First-principles data

α-cristobalite SiO2(101) bearing 2.4 OSiMe3 groups and 2.4 OH groups per nm², reaction O-H* + InMe3 → O-InMe2* + CH4 (first ligand exchange), lateral cell size 1.63 nm²
functional: transition-state theory on HSE06-D3(BJ)//r2SCAN+rVV10 with a ωB97M-V cluster correction
remark: r2SCAN+rVV10 missed its lab check on barriers
log10 of the reaction rate per free site (s⁻¹) from the gas phase at 1 Torr and 100 °C: -2.7
log10 of the reaction rate per free site (s⁻¹) from the gas phase at 1 Torr and 200 °C: -2.3
log10 of the reaction rate per free site (s⁻¹) from the gas phase at 1 Torr and 300 °C: -2.0
log10 of the reaction rate per free site (s⁻¹) from the gas phase at 1 Torr and 400 °C: -1.8
lg(k/s⁻¹) for passage over the barrier from the adsorbed state at 100 °C: 1.8
lg(k/s⁻¹) for passage over the barrier from the adsorbed state at 200 °C: 4.0